Computed values

PBEsol run on lanthanum platinum silicide LaPtSi₂ (Cmcm, No. 63) finished: D_calc = 8.482 g/cm^3, average nearest-neighbor distance ⟨d_NN⟩ = 2.605 Å, cell parameter a = 4.273 Å, length of lattice vector b = 16.95 Å, unit-cell edge length c = 4.218 Å, average nearest-neighbor distance at the 4-coordinate Pt site = 2.451 Å
r2SCAN run on MoLiK₂O₃F₃ (R3, No. 146) finished: E_form = -2.7 eV/atom